[optB88-vdW//rev-vdW-DF2] ring cleavage of surface-bound cyclo[CCCH(O)CCHCH] to give the open-chain species CCHCHCCCHO* on Mo(111) (remark: not checked against measurements): energy of reaction with all species adsorbed separately = -1.19 eV
[r²SCAN] amorphous In-Ga-Zn oxide (In:Ga:Zn = 4:2:3), Zn atom (bonded to 5 O; 3.22 Å from the defect) at interstitial H (charge -1; as H on metal; nearest metals In at 1.9 Å, In at 1.9 Å, Ga at 2.8 Å, Ga at 2.9 Å and In at 3.2 Å) (remark: such values missed their lab check; a learned potential made the glass; usually not the lowest form at this charge): C_Q(⁶⁷Zn) = 14.6 MHz, η_Q = 0.28
[rev-vdW-DF2] the reaction SiICH3* → CH3* + SiI* on Si-terminated tetragonal WSi2(112) (remark: this method missed its lab check; the surface itself rearranges; a much lower path may exist): activation energy from the adsorbed reactant = 1.24 eV
[rev-vdW-DF2] Al(CH3)F2/RuAl(100) (Al-terminated): ΔZPVE on adsorption = 0.02 eV, q_ads (Bader) = -0.45 e, change in work function due to adsorption of one adsorbate per 1.07 nm² = 0.38 eV, highest unscaled harmonic adsorbate frequency ω_max = 2994 cm-1
[harmonic transition-state theory on RPBE//rev-vdW-DF2] elementary step IrO3* + * → IrO2* + O* on Ir(211): log10 k_fwd (s⁻¹) at 200 °C = 9.8, log10 k_fwd (s⁻¹) at 300 °C = 10.3, log10 k_fwd (s⁻¹) at 400 °C = 10.7, log10(k_rev/s⁻¹) at 300 °C, per site at unit coverages = -0.9
[a mean-field microkinetic model on optB88-vdW//rev-vdW-DF2 (worse than guessing on published processes)] thermal ALD of PtSi on Si-terminated PtSi(011) (axes b < a < c) from Pt(MeCp)(CH3)3, then SiH3CH3, doses: 10 Pa for 2 s then 100 Pa for 10 s, with 5 s purges (remark: this model missed its lab check; growth from the precursor alone may be false; the model has no sink for the precursor's carbon, so any that stays limits growth; saturation is unsure, as dense layers rebuild the surface; no growth of PtSi, with solid C favoured; that may be false, as this functional puts deposition too far uphill): net growth per cycle (GPC) of Pt at 400 °C = 0.070 atoms/nm², net growth per cycle (GPC) of Si at 400 °C = 0.070 atoms/nm²
[transition-state theory on r²SCAN+rVV10] adsorbate-free 2×1-reconstructed Si(001) surface in a 4-dimer simulation cell, reaction Si2H6(g) → Si2H5* + H* (dissociative adsorption) at the two atoms of one dimer (bare Si and bare Si), 1.18 nm² surface cell (remark: this method missed its lab check on barriers): log10 of the reaction rate per free site in s⁻¹ from the gas at 1 Torr and 400 °C = 4.2, log10 of the reaction rate per free site in s⁻¹ from the gas at 1 Torr and 600 °C = 3.5, log10 of the reaction rate per free site in s⁻¹ from the gas at 1 Torr and 800 °C = 3.2, log10 of the reaction rate per free site in s⁻¹ from the gas at 1 Torr and 1000 °C = 2.9, common logarithm of the rate constant in s⁻¹ for the adsorbed reactant to cross the barrier at 400 °C = 11.4, common logarithm of the rate constant in s⁻¹ for the adsorbed reactant to cross the barrier at 600 °C = 11.5
[HSE06] wurtzite AlN alloyed with Be and Sn at 25% and 25% of the cation sites, respectively, zero external stress, random alloy modelled by one Al24Be12Sn12N48 SQS (remark: this method missed its lab check): calculated E_g (counting any defect levels) = 2.94 eV